{"formula": "trigonal Ag2TiS3", "sg": "P31m, no. 157", "xc": "G₀W₀@r2SCAN", "electron lifetime τ(Ec + 15 eV) from G_0W_0 [fs]": 0.46}